## tetragonal TaO$_2$(110) contact on trigonal Te(10$\bar{1}$0)
r2SCAN+rVV10 with HSE06 band edges results
remark: this method failed a lab check: a barrier's change between two metals on one substrate
electron barrier height: 0.478 eV
hole barrier height: -0.0663 eV

## Cmcm TiSi2(010) on I4/mmm SnF4(001)
r2SCAN+rVV10 results
remark: this method failed a lab check: work of separation
ideal work of separation: 2.15 J/m²